θ-CuAl2 (112)[1-10] STGB containing Mn substituted for Al, solute coverage of 1.21 nm⁻² / DFT (PBEsol) (remark: may include another fault beside the boundary; a lower structure may exist) / magnetic moment of the Mn solute: 3.17 μ_B